DFT results

crystal & space group & method & result \\
\hline
Sr2Pt6SiP & R-3m & r2SCAN meta-GGA & mean Bader charge (Sr) 1.48 e; mean Bader charge (Pt) -0.75 e; mean Bader charge (Si) 1.46 e; mean Bader charge (P) 0.05 e \\
Ba3Zn2Si4 & C2/m & r2SCAN meta-GGA & mean Bader charge (Ba) 1.21 e; mean Bader charge (Zn) -0.17 e; mean Bader charge (Si) -0.82 e \\
Tl2InSnBr5 & Cmc21 & r²SCAN+rVV10 & mean Bader charge (Tl) 0.69 e; mean Bader charge (In) 0.71 e; mean Bader charge (Sn) 1.18 e; mean Bader charge (Br) -0.65 e \\
Mg4BiSbN & Cmcm & r2SCAN meta-GGA & mean Bader charge (Mg) 1.63 e; mean Bader charge (Bi) -1.92 e; mean Bader charge (Sb) -2.05 e; mean Bader charge (N) -2.54 e \\
Y4Rh3Au & P4/mmm & r2SCAN meta-GGA & mean Bader charge (Y) 1.64 e; mean Bader charge (Rh) -1.69 e; mean Bader charge (Au) -1.47 e \\
Cs2Sn2ICl5 & Amm2 & r²SCAN+rVV10 & mean Bader charge (Cs) 0.88 e; mean Bader charge (Sn) 1.27 e; mean Bader charge (I) -0.62 e; mean Bader charge (Cl) -0.74 e \\
Ba2Mg4InGe3 & P-4m2 & r2SCAN meta-GGA & mean Bader charge (Ba) 1.19 e; mean Bader charge (Mg) 1.46 e; mean Bader charge (In) -1.24 e; mean Bader charge (Ge) -2.32 e \\
AgTaS3 & P21/m & r²SCAN+rVV10 & mean Bader charge (Ag) 0.40 e; mean Bader charge (Ta) 2.11 e; mean Bader charge (S) -0.84 e \\
KNaCe2Se4 & P2/m & r²SCAN+rVV10 & mean Bader charge (K) 0.79 e; mean Bader charge (Na) 0.87 e; mean Bader charge (Ce) 1.81 e; mean Bader charge (Se) -1.32 e \\
K2Mg2Si2O7 & P-31m & r2SCAN meta-GGA & mean Bader charge (K) 0.83 e; mean Bader charge (Mg) 1.77 e; mean Bader charge (Si) 3.30 e; mean Bader charge (O) -1.68 e \\
Fr2LiCeBr6 & Fm-3m & r²SCAN+U & mean Bader charge (Fr) 0.88 e; mean Bader charge (Li) 0.92 e; mean Bader charge (Ce) 1.97 e; mean Bader charge (Br) -0.77 e \\
LaY2Mg3Pt3 & Amm2 & r2SCAN meta-GGA & mean Bader charge (La) 1.35 e; mean Bader charge (Y) 1.67 e; mean Bader charge (Mg) 1.42 e; mean Bader charge (Pt) -2.98 e \\